Simulation summary

Within r²SCAN, B2 CoFe (Pm-3m) is found to have a density of 8.36 g/cm3, a formation energy ΔEcp relative to the most competing phases of -21 meV/atom, a cohesive energy of the solid of 4.90 eV per atom and a DOS at the Fermi level of 0.32 per eV per atom. In experiments on CoFe (Pm-3m), the density is 8.2 g/cm³ (wairauite).

Within r²SCAN, W6O15N (Cm) is found to have a density of 7.67 g/cm3, a formation energy ΔEcp relative to the most competing phases of 31 meV/atom, a cohesive energy of the solid of 6.48 eV per atom and a DOS at the Fermi level of 0.25 per eV per atom.

PbGeO3 (R-3) was studied in r2SCAN+rVV10, where its density equals 7.25 g/cm3, its formation energy ΔEcp relative to the most competing phases equals -16 meV/atom and its cohesive energy of the solid equals 4.83 eV per atom. In the lab, PbGeO3 (phase not stated) shows a density of 6.54 g/cm³ (single crystal).

Within r²SCAN, Sc3Ca4N5 (P-3m1) is found to have a density of 3.04 g/cm3, a formation energy ΔEcp relative to the most competing phases of 88 meV/atom, a cohesive energy of the solid of 5.15 eV per atom and a DOS at the Fermi level of 0.11 per eV per atom.

Within r²SCAN, NbTiCaTlO6 (R3) is found to have a density of 6.29 g/cm3 and a cohesive energy of the solid of 6.02 eV per atom.

Within r2SCAN+U, AlFeBi2O6 (Pc) is found to have a density of 8.34 g/cm3.

Within r²SCAN, Y2Ni2O7 (Fd-3m) is found to have a density of 5.73 g/cm3 and a cohesive energy of the solid of 5.68 eV per atom.

Within r2SCAN+rVV10, BaSr2CaSnSeS4 (P1) is found to have a density of 4.04 g/cm3, a formation energy ΔEcp relative to the most competing phases of 76 meV/atom and a cohesive energy of the solid of 4.70 eV per atom.

Sn2FeGeS4 (P1) was studied in r²SCAN, where its density equals 4.96 g/cm3, its formation energy ΔEcp relative to the most competing phases equals 117 meV/atom and its cohesive energy of the solid equals 3.71 eV per atom.

Within r²SCAN, RbBa4Zr4N8F (P4/nmm) is found to have a density of 5.52 g/cm3, a formation energy ΔEcp relative to the most competing phases of 93 meV/atom and a cohesive energy of the solid of 5.53 eV per atom.

ZnCo2Te4 (Fd-3m) was studied in r²SCAN, where its density equals 7.12 g/cm3, its formation energy ΔEcp relative to the most competing phases equals 71 meV/atom, its cohesive energy of the solid equals 3.05 eV per atom and its DOS at the Fermi level equals 0.26 per eV per atom.

Within r²SCAN, MgGeTeO6 (P312) is found to have a density of 5.99 g/cm3, a formation energy ΔEcp relative to the most competing phases of 121 meV/atom and a cohesive energy of the solid of 4.44 eV per atom.

Ag3SrSF (P4/nmm) was studied in r²SCAN, where its density equals 6.98 g/cm3, its formation energy ΔEcp relative to the most competing phases equals 21 meV/atom and its DOS at the Fermi level equals 0.07 per eV per atom.

LiSbO3 (R-3) was studied in r²SCAN, where its density equals 5.17 g/cm3 and its cohesive energy of the solid equals 4.32 eV per atom.

Ge3SiS8 (P-4m2) was studied in r2SCAN+rVV10, where its density equals 3.18 g/cm3, its formation energy ΔEcp relative to the most competing phases equals 38 meV/atom and its cohesive energy of the solid equals 3.92 eV per atom.

Within r²SCAN, Ta7W (Pm-3) is found to have a density of 16.62 g/cm3, a formation energy ΔEcp relative to the most competing phases of 61 meV/atom, a cohesive energy of the solid of 7.93 eV per atom and a DOS at the Fermi level of 1.17 per eV per atom.

PdTl2As4Se6S2 (P-1) was studied in r2SCAN+rVV10, where its density equals 5.70 g/cm3 and its cohesive energy of the solid equals 3.16 eV per atom.

VTaRbO5F (Cc) (no spin) was studied in r²SCAN, where its density equals 4.97 g/cm3 and its cohesive energy of the solid equals 6.00 eV per atom.

HfTi2Mo3Si12 (C222) was studied in r²SCAN, where its density equals 5.96 g/cm3, its formation energy ΔEcp relative to the most competing phases equals 45 meV/atom, its cohesive energy of the solid equals 5.39 eV per atom and its DOS at the Fermi level equals 0.36 per eV per atom.

Within r²SCAN, In2SeS (R3m) is found to have a density of 4.86 g/cm3, a formation energy ΔEcp relative to the most competing phases of 7 meV/atom and a cohesive energy of the solid of 3.26 eV per atom.

Within HSE06, SnLu7Li4K3O16 (R3m) is found to have a density of 6.56 g/cm3 and a formation energy ΔEcp relative to the most competing phases of 67 meV/atom.

Within r²SCAN, Ta3B3N (Cmcm) is found to have a density of 13.81 g/cm3, a formation energy ΔEcp relative to the most competing phases of 123 meV/atom, a cohesive energy of the solid of 7.65 eV per atom and a DOS at the Fermi level of 0.21 per eV per atom.

Within r²SCAN, ZnGe2Se (R3m) is found to have a density of 5.22 g/cm3, a formation energy ΔEcp relative to the most competing phases of 123 meV/atom and a cohesive energy of the solid of 3.24 eV per atom.

B19 IrMo was studied in r²SCAN, where its density equals 16.24 g/cm3, its formation energy ΔEcp relative to the most competing phases equals -69 meV/atom, its cohesive energy of the solid equals 6.72 eV per atom and its DOS at the Fermi level equals 0.65 per eV per atom.

Within r2SCAN+rVV10, AcTa2O6 (Cmcm) is found to have a density of 8.96 g/cm3, a cohesive energy of the solid of 7.51 eV per atom and a DOS at the Fermi level of 0.188 per eV per atom.

1T-RhTe2 (P-3m1) was studied in vdW-DF-cx, where its density equals 8.40 g/cm3, its formation energy ΔEcp relative to the most competing phases equals 28 meV/atom and its DOS at the Fermi level equals 0.54 per eV per atom. Experimentally, it has a density of 8.26 g/cm³ (X-ray density).

InZnCdOF5 (P2_1/c) was studied in r2SCAN+rVV10, where its density equals 5.83 g/cm3, its formation energy ΔEcp relative to the most competing phases equals 52 meV/atom and its cohesive energy of the solid equals 3.89 eV per atom.

Within r²SCAN, PdKSe2 (R-3m) is found to have a density of 4.18 g/cm3, a formation energy ΔEcp relative to the most competing phases of 88 meV/atom and a cohesive energy of the solid of 3.23 eV per atom.

NiGeSi2O7 (P1) was studied in r2SCAN+U, where its density equals 4.44 g/cm3 and its formation energy ΔEcp relative to the most competing phases equals 70 meV/atom.

InS (C2/m) was studied in r²SCAN, where its density equals 4.89 g/cm3, its formation energy ΔEcp relative to the most competing phases equals 16 meV/atom and its cohesive energy of the solid equals 3.37 eV per atom. Measurements on InS (orthorhombic, Pnnm) find a density of 5.2 g/cm³ (298 K).

Within r²SCAN, Be3SiO5 (P2_1) is found to have a density of 3.02 g/cm3, a formation energy ΔEcp relative to the most competing phases of 71 meV/atom and a cohesive energy of the solid of 6.27 eV per atom.

AlGaP2 (R3m) was studied in r²SCAN, where its density equals 3.23 g/cm3, its formation energy ΔEcp relative to the most competing phases equals 3 meV/atom and its cohesive energy of the solid equals 3.93 eV per atom.